First-principles data

monoclinic NbO5Ta (space group #11), shear strain of +2.25% between the [010] and [100] directions by GGA-PBEsol => direction-averaged hole mass mh (harmonic mean) 2.292 m0
tetragonal Al2BiLaO6 (space group #132), -1% biaxial strain parallel to (001) by GGA-PBEsol => direction-averaged hole mass mh (harmonic mean) 0.732 m0, strain energy 2.578 meV/atom, half-trace of the in-plane stress tensor (compression negative) -3.590 GPa
monoclinic GeO4Si (space group #4), -2.4% biaxial strain parallel to (100) by TPSS => direction-averaged hole mass mh (harmonic mean) 2.774 m0
monoclinic PtS4Zr (space group #10), -4.5% strain along [010], no Poisson relaxation by PBE+D3(BJ) (remark: doubtful) => direction-averaged hole mass mh (harmonic mean) 0.534 m0
hexagonal Be3Na2S4 (space group #187) by rSCAN (remark: doubtful) => direction-averaged hole mass mh (harmonic mean) 0.739 m0
trigonal Be3Cd3S5Se (space group #156) by GGA-PBEsol => direction-averaged hole mass mh (harmonic mean) 0.554 m0, isotropic shear modulus μ (Hill approximation) 27.25 GPa, E_Hill 72.28 GPa, c11 96.88 GPa, c12 46.64 GPa
Y2Sc3GaN6 (space group Cm) by GGA-PBE => direction-averaged hole mass mh (harmonic mean) 0.508 m0
tetragonal CaO6PbTi2 (space group #99), +1.5% strain along [110], no Poisson relaxation by GGA-PBE => direction-averaged hole mass mh (harmonic mean) 0.559 m0, strain energy 1.648 meV/atom, uniaxial normal stress (compression negative) 2.744 GPa
rhombohedral Li8O6Pb (space group #148), under 2.5 GPa by GGA-PBEsol => direction-averaged hole mass mh (harmonic mean) 1.565 m0
orthorhombic GeO4Ti (space group #30), cell parameters taken from SnGeO4 by LAK (remark: doubtful) => direction-averaged hole mass mh (harmonic mean) 2.253 m0
trigonal Mo3S3Se5W (space group #156) by PBE+D3(BJ) => direction-averaged hole mass mh (harmonic mean) 1.058 m0
monoclinic GeMgO2 (space group #12) by rev-vdW-DF2 => direction-averaged hole mass mh (harmonic mean) 0.691 m0